Computed values

compound	symmetry	case	functional	remark	result
Ca2LaRh	Cmcm, orthorhombic	-	PBEsol	-	density of states within about 0.4 eV of the Fermi level 0.761 states/eV per atom
NiAs-type PtSn	P63/mmc	Y substituting for Pt, 1 in 16	r2SCAN+SOC	-	density of states within about 0.4 eV of the Fermi level 0.411 states/eV per atom
Ba2Pt5Au5	Pmmm, orthorhombic	strontium replacing barium (next to 6 Au and 12 Pt), 1 out of 4	r2SCAN	-	density of states within about 0.4 eV of the Fermi level 0.434 states/eV per atom
Ta2Nb3CN4	P-6m2, hexagonal	-	HSE06	-	density of states within about 0.4 eV of the Fermi level 0.239 states/eV per atom
Sc8CN3S3	R-3m	neutral S vacancy, 30-atom cell	PBEsol	-	density of states within about 0.4 eV of the Fermi level 0.427 states/eV per atom
BaIrIn4	Pmma, orthorhombic	germanium replacing indium (next to 2 Ir), 1 out of 16	HSE06	-	density of states within about 0.4 eV of the Fermi level 0.240 states/eV per atom
YAuSi	P-6m2	neutral Si-on-Au antisite, 36-atom cell	PBEsol	doubtful: it relaxed to a cell whose proportions differ from the given one's by over 8%	density of states within about 0.4 eV of the Fermi level 0.517 states/eV per atom
Mo3Se3I	R-3, rhombohedral	neutral missing iodine atom, calculated in a cell of 28 atoms	HSEsol	-	density of states within about 0.4 eV of the Fermi level 0.360 states/eV per atom
Ni2SbTe3	P-3m1, trigonal	manganese replacing nickel (next to 6 Te), 1 out of 12	OFR2	-	density of states within about 0.4 eV of the Fermi level 0.509 states/eV per atom; spin polarisation near the Fermi level 4.19 %; net spin moment of the cell 3.846 μB; largest spin moment on one atom 3.710 μB
Hf4InTe8	R-3m, rhombohedral	-	HSE06	-	density of states within about 0.4 eV of the Fermi level 0.279 states/eV per atom
Zr3SnTe8	P63mc	neutral Zr interstitial, 24-atom cell	PBEsol	-	density of states within about 0.4 eV of the Fermi level 0.416 states/eV per atom
Ta2Sn2S7Se	P3m1, trigonal	-	rVV10	-	density of states within about 0.4 eV of the Fermi level 0.336 states/eV per atom
MgLa2Ni3Sb4	P-4m2, tetragonal	neutral nickel-on-antimony antisite defect (site 3 of 3), calculated in a cell of 30 atoms	LDA	-	density of states within about 0.4 eV of the Fermi level 0.481 states/eV per atom
Rb2TaF2Br4	C2/m, monoclinic	tellurium replacing bromine (site 2 of 2), 1 out of 16	PBEsol	-	density of states within about 0.4 eV of the Fermi level 0.266 states/eV per atom
Ta6GaSb	Pm-3, cubic	neutral antimony-on-tantalum antisite defect, calculated in a cell of 32 atoms	PBEsol	-	density of states within about 0.4 eV of the Fermi level 0.763 states/eV per atom
Ta2WMoS8	P3m1, trigonal	arsenic replacing sulfur (site 6 of 8), 1 out of 32	HSE06+D3(BJ)	-	density of states within about 0.4 eV of the Fermi level 0.336 states/eV per atom